SevenNet-0 (machine-learned potential) run on barium strontium ruthenium oxide BaSrRu2O6 (P4/mmm) finished: average volume per atom = 13.0 A^3/atom
GGA-PBE run on fcc Fe (Fm-3m) (remark: not the ground state) finished: density of electronic states g(E) within roughly 0.2 eV on either side of the Fermi level = 1.480 states/eV per atom, average vF = 3.770 10⁵ m/s, degree of spin polarisation around EF = 15.13 %, polycrystalline shear modulus in the Voigt-Reuss-Hill approximation = 138.1 GPa, Hill Young's modulus EH = 340.0 GPa, c11 = 334.2 GPa [observed: Young's modulus 120 GPa (austenite (fcc), 1185 K, dynamic technique), C11 154 GPa (γ (fcc), single crystal, 1428 K, adiabatic, approximate); Fe (bcc, Im-3m): shear modulus 83 GPa]
r²SCAN run on MoNbTi2O8 (C2/m), -3% biaxial strain in the (010) plane (remark: doubtful) finished: average volume per atom = 10.7 A^3/atom
HSE06@PBE run on ZnCdGeSiO6 (R3), +1% uniaxial strain along [0001] finished: theoretical VBM–CBM gap = 4.14 eV
GGA-PBEsol run on tin indium nitride Sn2InN (P63/mmc), in the Ti2InN lattice finished: density of electronic states g(E) within roughly 0.2 eV on either side of the Fermi level = 0.283 states/eV per atom
PBE+D3(BJ) run on Ge4S5Te3 (Pm) finished: average volume per atom = 22.5 A^3/atom
MACE-MPA-0 (machine-learned potential) run on Bi2IrFeO6 (P4mm) (remark: without LO-TO splitting) finished: highest Γ-point phonon frequency = 611 cm-1
GGA-PBEsol run on Y3AlN4 (Cm) finished: hole conductivity effective mass (directional harmonic mean) = 0.600 m_e